Calculated properties

Rh2Ir3 (I4/mmm); DFT (r2SCAN); cell volume per atom 14.0 Å3/atom
orthorhombic ordered WTe1.5Se0.5 (Cmce, No. 64); r2SCAN+rVV10; cell volume per atom 24.6 Å3/atom